Simulation summary

HSE06 gives a vanadium atom occupying a Ti lattice site (site 1 of 2) in Ti3C2O [No. 12] (1 in every 18 substituted) a density of states within about 0.4 eV of the Fermi level of 0.253 states/eV per atom. mBEEF predicts that a Hf atom occupying a Zr lattice site (HfZr) in AgFeZr2F11 [No. 12] (1 in every 4 substituted) has a net spin moment of the cell of 8 μB and a largest spin moment on one atom of 3.745 μB. AM05 predicts that a Mo atom occupying a Ti lattice site (MoTi) in TiNbSi2As2 [No. 99] (1 in every 4 substituted) has a density of states within about 0.4 eV of the Fermi level of 0.290 states/eV per atom. PBEsol predicts that Rb2PoCl6 [No. 87] has an electron effective mass of 0.72 m_e. r2SCAN gives MgScNi [No. 123] a lattice constant a of 3.191 Å and a lattice constant c of 10.39 Å. CHGNet 0.3.0 (machine-learned potential) predicts that BaVRuO6 [P312] (remark: not the ground state) has a bulk modulus of 71 GPa. PBEsol predicts that the (100) facet of manganese aluminum germanide [No. 62] (12.4 Å thick layer) has a largest spin moment on one atom of 3.044 μB. N12-SX gives a 2D form of Bi2S2Se [No. 166] (2 monolayers) an electron affinity of 4.95 eV. r2SCAN gives a Co atom occupying a Ni lattice site (CoNi) in NiSnSb [No. 31] (1 in every 8 substituted) a lattice constant a of 3.495 Å, a lattice constant b of 5.438 Å, a lattice constant c of 6.532 Å, a mean distance from the doped site to its 6 nearest neighbours of 2.535 Å and a change in volume per atom of -0.525 %. r2SCAN predicts that YScMn2CSi2 [Cm] has a lattice constant a of 10.41 Å, a lattice constant b of 3.737 Å, a lattice constant c of 6.765 Å, a density of 4.921 g/cm³, a mean distance to the nearest neighbour of 2.168 Å and a β of the conventional cell of 126.9 °. r2SCAN predicts that a Si atom occupying a Li lattice site (SiLi) (4-fold site) in anticotunnite lithium oxide (1 in every 32 substituted) has a net spin moment of the cell of 1 μB and a largest spin moment on one atom of 0.088 μB. r2SCAN gives the neutral C vacancy (VC) in TiTa2AlC2 [No. 194] (48-atom host supercell) a mean outward shift of the defect site's first shell of neighbours of 0.054 Å and a largest shift of a host atom of 0.082 Å.